Simulation summary

Within PBE+D3(BJ), InAl5P6 [Cm] (remark: doubtful) is found to have an electron effective mass of 0.35 m_e.